Calculations on a Ga atom (bonded to 4 O; 2.72 Å from the defect) at interstitial H (charge -1; as H on metal; nearest metals In at 1.7 Å, Ga at 2.7 Å, Zn at 3.0 Å, Zn at 3.3 Å and Ga at 3.5 Å) in a-InGaZnO4 at a low density of 5.24 g/cm³ with HSE06 on r²SCAN geometries (remark: such values missed their lab check; a learned potential made the glass; usually not the lowest form at this charge) yield a quadrupole coupling C_Q of ⁷¹Ga of 15.4 MHz.